Computed values

r2SCAN molecular dynamics predicts that the recoil ejection of N from the surface of initially clean Cu(110) surface with N at a coverage of 1.4 × 10¹⁴ cm⁻² (single trajectory, topmost N bonded to 5 Cu atoms of the slab and given 4.789 eV of kinetic energy along the outward normal, 0.72 nm² supercell, T = 0 K) has a nitrogen height increase Δh at 6.83 fs of 0.54 angstrom, a nitrogen height increase Δh at 14.98 fs of 1.06 angstrom, a nitrogen height increase Δh at 26.64 fs of 1.58 angstrom, a nitrogen height increase Δh at 40.11 fs of 2.01 angstrom and a nitrogen height increase Δh at 62.56 fs of 2.54 angstrom.